Computed values

A neutral Zr vacancy (site 3 of 3) in Zr10Al6O [P-31m] (34-atom supercell) was studied in PBE, where its average outward movement of the atoms coordinating the defect site equals -0.139 Å and its displacement d_max of the most displaced host atom equals 0.225 Å.
A neutral Ag vacancy (8-fold site) in beta-Ag2Te (24-atom supercell) was studied in r²SCAN, where its average outward movement of the atoms coordinating the defect site equals -0.026 Å and its displacement d_max of the most displaced host atom equals 0.150 Å.
Within PBE, a neutral P vacancy (next to 3 Al and 1 Ga) in InGaAlP3 [P3m1] (36-atom supercell) is found to have an average outward movement of the atoms coordinating the defect site of -0.160 Å and a displacement d_max of the most displaced host atom of 0.440 Å.
A neutral B vacancy in AlBNP [P3m1] (36-atom cell) was studied in PBE+D3(BJ), where its average outward movement of the atoms coordinating the defect site equals -0.068 Å and its displacement d_max of the most displaced host atom equals 0.405 Å.
A neutral Sb-on-Bi antisite (site 1 of 2) in GeBi2Sb2Te7 [P3m1] (36-atom supercell) was studied in rev-vdW-DF2, where its average outward movement of the atoms coordinating the defect site equals -0.050 Å and its displacement d_max of the most displaced host atom equals 0.068 Å.
Within PBEsol, a neutral O vacancy (site 1 of 4) in Nb2WVO8 [Cmm2] (24-atom supercell) (remark: not the ground state) is found to have an average outward movement of the atoms coordinating the defect site of -0.054 Å and a displacement d_max of the most displaced host atom of 0.111 Å.
A neutral Ti vacancy in ZrTiNO [R3m] (28-atom supercell) was studied in r²SCAN, where its average outward movement of the atoms coordinating the defect site equals 0.137 Å and its displacement d_max of the most displaced host atom equals 0.190 Å.
Within PBEsol, a neutral Ti vacancy (next to 12 Co and 4 Ti) in Ti3NbCo8 [P-4m2] (24-atom supercell) is found to have an average outward movement of the atoms coordinating the defect site of -0.036 Å and a displacement d_max of the most displaced host atom of 0.300 Å.
A neutral Ca vacancy in Ca2Pt3O8 [R-3m] (26-atom cell) was studied in PBE, where its average outward movement of the atoms coordinating the defect site equals 0.102 Å and its displacement d_max of the most displaced host atom equals 0.157 Å.
A neutral Zn vacancy (site 1 of 4) in CdZn4S4Se [Cm] (30-atom supercell) was studied in PBE, where its average outward movement of the atoms coordinating the defect site equals -0.045 Å and its displacement d_max of the most displaced host atom equals 0.225 Å.
A neutral Si vacancy (site 3 of 3) in Sn2GeSi5 [Cm] (32-atom cell) was studied in PBE, where its average outward movement of the atoms coordinating the defect site equals -0.245 Å and its displacement d_max of the most displaced host atom equals 0.655 Å.
A neutral S vacancy (site 2 of 5) in ordered Cd0.4Zn0.6S [Cm] (30-atom supercell) was studied in PBEsol, where its average outward movement of the atoms coordinating the defect site equals -0.067 Å and its displacement d_max of the most displaced host atom equals 0.788 Å.
Within PBE, a neutral C vacancy (site 3 of 3) in Ta2Nb2C3 [R3m] (28-atom supercell) is found to have an average outward movement of the atoms coordinating the defect site of 0.029 Å and a displacement d_max of the most displaced host atom of 0.101 Å.
Within PBEsol, a neutral Pt vacancy (site 1 of 2) in Fe12Pt3Pd [I4/mmm] (32-atom cell) is found to have an average outward movement of the atoms coordinating the defect site of -0.065 Å and a displacement d_max of the most displaced host atom of 0.082 Å.
Within PBE, a neutral As vacancy in ordered AlAs0.5Sb0.5 [R3m] (28-atom supercell) is found to have an average outward movement of the atoms coordinating the defect site of -0.158 Å and a displacement d_max of the most displaced host atom of 0.964 Å.
A neutral Ta vacancy (site 1 of 3) in Ta3NbSi4C8 [P3m1] (48-atom supercell) was studied in PBE, where its average outward movement of the atoms coordinating the defect site equals 0.084 Å and its displacement d_max of the most displaced host atom equals 0.136 Å.
Within PBEsol, a neutral In-on-Ca antisite (12-fold site) in CaIn [I4/mmm] (32-atom supercell) is found to have an average outward movement of the atoms coordinating the defect site of -0.058 Å and a displacement d_max of the most displaced host atom of 0.096 Å.
A neutral Se vacancy (site 1 of 3) in TiPt2Se6 [P-3m1] (36-atom supercell) was studied in PBE+D3(BJ), where its average outward movement of the atoms coordinating the defect site equals 0.004 Å and its displacement d_max of the most displaced host atom equals 0.045 Å.
A neutral Na vacancy in O3-type NaCrS2 [R-3m] (28-atom cell) was studied in r²SCAN, where its average outward movement of the atoms coordinating the defect site equals 0.011 Å and its displacement d_max of the most displaced host atom equals 0.080 Å.
Within rVV10, a neutral Te vacancy (site 4 of 4) in ordered W0.25Mo0.75Te2 [Imm2] (24-atom supercell) is found to have an average outward movement of the atoms coordinating the defect site of -0.121 Å and a displacement d_max of the most displaced host atom of 0.150 Å.
Within PBEsol, a neutral P vacancy (site 1 of 5) in InAl6P5As2 [Imm2] (28-atom supercell) is found to have an average outward movement of the atoms coordinating the defect site of -0.118 Å and a displacement d_max of the most displaced host atom of 0.763 Å.
Within PBEsol, a neutral O vacancy (site 6 of 10) in Ta3SbO10 [Pm] (28-atom supercell) is found to have an average outward movement of the atoms coordinating the defect site of -0.297 Å and a displacement d_max of the most displaced host atom of 0.998 Å.
A neutral N-on-C antisite in TiHfCN [P4/mmm] ((001) biaxial strain ε = -1% (indexed on the ordered crystal's axes), 32 atoms per cell) was studied in PBEsol, where its average outward movement of the atoms coordinating the defect site equals 0.016 Å and its displacement d_max of the most displaced host atom equals 0.030 Å.
Within r2SCAN+D3(BJ), a neutral S-on-Pt antisite (next to 6 S) in PtSTe [P-3m1] (24-atom supercell) is found to have an average outward movement of the atoms coordinating the defect site of 0.202 Å and a displacement d_max of the most displaced host atom of 0.472 Å.
A neutral Hf vacancy (site 1 of 3) in Hf3ZrO8 [P1] (24-atom cell) was studied in PBE, where its average outward movement of the atoms coordinating the defect site equals 0.262 Å and its displacement d_max of the most displaced host atom equals 0.840 Å.
Within PBE, a neutral Mg vacancy in ordered Mg0.75Zn0.25O [Pm-3m] (32-atom supercell) is found to have an average outward movement of the atoms coordinating the defect site of 0.121 Å and a displacement d_max of the most displaced host atom of 0.131 Å.
A neutral Al vacancy (site 1 of 2) in ordered Ga0.5Al0.5As [R3m] (32-atom supercell) was studied in PBE, where its average outward movement of the atoms coordinating the defect site equals -0.111 Å and its displacement d_max of the most displaced host atom equals 0.263 Å.
Within LDA, a neutral Sn vacancy (next to 1 Ge and 3 Si) in ordered Sn0.5Ge0.25Si0.25 [P3m1] (32-atom supercell) is found to have an average outward movement of the atoms coordinating the defect site of -0.416 Å and a displacement d_max of the most displaced host atom of 0.481 Å.
Within PBEsol, a neutral In vacancy in wurtzite InAs [P63mc] (36-atom supercell) is found to have an average outward movement of the atoms coordinating the defect site of -0.344 Å and a displacement d_max of the most displaced host atom of 0.434 Å.
A neutral O vacancy (site 4 of 4) in AgInPt3O8 [R3m] (26-atom cell) was studied in PBEsol, where its average outward movement of the atoms coordinating the defect site equals -0.184 Å and its displacement d_max of the most displaced host atom equals 0.742 Å.
A neutral Ga vacancy in LaGa2 [Cmmm] (-2.4% biaxial strain in the (11-20) plane, 24-atom supercell) was studied in PBEsol, where its average outward movement of the atoms coordinating the defect site equals -0.061 Å and its displacement d_max of the most displaced host atom equals 0.098 Å.
Within PBE, a neutral Au-on-Sn antisite in Au2InSnSb2 [R3m] (24-atom supercell) is found to have an average outward movement of the atoms coordinating the defect site of -0.045 Å and a displacement d_max of the most displaced host atom of 0.147 Å.